Computed values

| Formula | Case | Functional | Remark | ΔG°(25 °C) [kJ mol⁻¹] |
|---|---|---|---|---|
| aqueous conversion of [Co(CH2N5)(CH3N5)(OH)(H2O)3]⁺ (octahedral, singlet, ligand bound by 2 ring N, protonated at ring N) to [Co(CH2N5)2(H2O)4]⁺ (octahedral, singlet, ligand bound by 2 ring N) | balanced by liquid water; ligand, in any protonation state: 5-aminotetrazolate | LC-ωPBE-D3(BJ)/SMD//B3LYP-D4 with no outer waters | not checked against measurements | 24.5 |